Computed values

[PW91] WGeSi(001) slab (Cmcm, no. 63), 4.6 Å film: DOS within ~0.2 eV of EF = 0.883 states/eV per atom
[PW91] WMoGeSi₃(010) slab (Amm2, no. 38), 4.6 Å film: DOS within ~0.2 eV of EF = 0.717 states/eV per atom
[optB88-vdW] 1T-TiSe₂, 2D sheet, 3 layers: DOS within ~0.2 eV of EF = 0.231 states/eV per atom
[LDA] WP₂ (tungsten phosphide) (Cmc2₁, no. 36), (010)-oriented surface, 5.5 Å film: DOS within ~0.2 eV of EF = 0.812 states/eV per atom
[PBE] BaYAs (barium yttrium arsenide) (I4/mmm, no. 139), (100)-oriented surface, 4.5 Å film: DOS within ~0.2 eV of EF = 1.832 states/eV per atom
[PBEsol] hcp Co(101̄0) slab (P6₃/mmc, no. 194), 6.5 Å film: DOS within ~0.2 eV of EF = 0.994 states/eV per atom, spin polarization ratio near the Fermi energy = -69.61 %, max. atomic spin moment ms = 1.800 μ_B
[PBE+D3] InCu3O2 (R-3m): DOS within ~0.2 eV of EF = 0.087 states/eV per atom
[PBE+D3(BJ)] HfTe₂ (hafnium telluride) (P3̄m1, no. 164), 2D sheet, 5 layers: DOS within ~0.2 eV of EF = 0.293 states/eV per atom
[RPBE] Li-In-Ga compound Li₃InGa (R3m, no. 160): DOS within ~0.2 eV of EF = 0.216 states/eV per atom, G_VRH = 24.95 GPa, Young's modulus (Voigt–Reuss–Hill average) = 58.98 GPa, C11 = 81.05 GPa, C12 = 11.68 GPa, C13 = 3.50 GPa
[PBE] HfTiGeSi₃(100) slab (C2, no. 5), 4.3 Å film: DOS within ~0.2 eV of EF = 0.524 states/eV per atom
[LDA] Hf4CN2 (I4/mmm), (100) surface, 8.9 Å film: DOS within ~0.2 eV of EF = 0.407 states/eV per atom
[LDA] PtAs₂ (platinum arsenide), thin (001)-oriented layer, about 11 Å thick, with P for the outermost As: DOS within ~0.2 eV of EF = 0.424 states/eV per atom
[PBEsol] HfTiSi₂ (hafnium titanium silicide) (P2₁/m, no. 11): DOS within ~0.2 eV of EF = 0.281 states/eV per atom
[r2SCAN+SOC] VTaC₂ (vanadium tantalum carbide) (P4/mmm, no. 123), (110)-oriented surface, 4.3 Å film: DOS within ~0.2 eV of EF = 0.469 states/eV per atom
[r2SCAN] Mo-Al compound MoAl₅ (P6₃22, no. 182), (101̄0)-oriented surface, 12.8 Å film: DOS within ~0.2 eV of EF = 0.319 states/eV per atom
[optB88-vdW] HfSnSe2Te2 (Pm): DOS within ~0.2 eV of EF = 0.269 states/eV per atom
[r2SCAN] Hf₅NbC₆ (hafnium niobium carbide) (C2/m, no. 12), (010)-oriented surface, 9.8 Å film: DOS within ~0.2 eV of EF = 0.287 states/eV per atom
[vdW-DF2] Co-Pd-Ni compound CoPdNi (P3m1, no. 156), (112̄0)-oriented surface, 5.2 Å film: DOS within ~0.2 eV of EF = 1.157 states/eV per atom, spin polarization ratio near the Fermi energy = -79.15 %, max. atomic spin moment ms = 2.003 μ_B
[LDA] HfTiCSi (Pmc21), (010) surface, 9.6 Å film: DOS within ~0.2 eV of EF = 0.499 states/eV per atom
[r2SCAN] tetragonal WSi₂(001) slab (I4/mmm, no. 139), 3.9 Å film: DOS within ~0.2 eV of EF = 1.027 states/eV per atom
[PW91] Ag3As (P63/mmc): DOS within ~0.2 eV of EF = 0.329 states/eV per atom
[PBEsol] TaNbC₂ (tantalum niobium carbide) (P6̄m2, no. 187), (112̄0)-oriented surface, 9.2 Å film: DOS within ~0.2 eV of EF = 0.568 states/eV per atom
[PBEsol] Ru₂Si (ruthenium silicide) (Pnma, no. 62), (001)-oriented surface, 11.1 Å film: DOS within ~0.2 eV of EF = 0.837 states/eV per atom
[revPBE] hexagonal close-packed Li: DOS within ~0.2 eV of EF = 0.463 states/eV per atom, Fermi velocity averaged over the Fermi surface = 8.351 10⁵ m/s
[LDA] B1 TiC(110) slab, 6.1 Å film: DOS within ~0.2 eV of EF = 0.245 states/eV per atom
[PBE] TaNbCN(010) slab (Cm, no. 8), 4.5 Å film: DOS within ~0.2 eV of EF = 0.681 states/eV per atom
[PBEsol] palladosilicide (Pd₂Si), (101̄0)-oriented surface, 5.6 Å film (remark: doubtful): DOS within ~0.2 eV of EF = 0.303 states/eV per atom
[r2SCAN] LaRu₂As₂ (lanthanum ruthenium arsenide) (I4/mmm, no. 139), (100)-oriented surface, 6.3 Å film: DOS within ~0.2 eV of EF = 0.838 states/eV per atom
[PBEsol] hcp Y (P63/mmc), (11-20) surface, 9.0 Å film: DOS within ~0.2 eV of EF = 1.961 states/eV per atom
[PBE] CsCl-type NiAl(110) slab, 12.1 Å film: DOS within ~0.2 eV of EF = 0.475 states/eV per atom
[PBE+D4] LiAg (I41/amd), (001) surface, 4.5 Å film (remark: doubtful): DOS within ~0.2 eV of EF = 0.352 states/eV per atom
[PBEsol] CaSi₂ (calcium silicide), thin (112̄0)-oriented layer, about 12 Å thick, with Sr for the outermost Ca: DOS within ~0.2 eV of EF = 0.221 states/eV per atom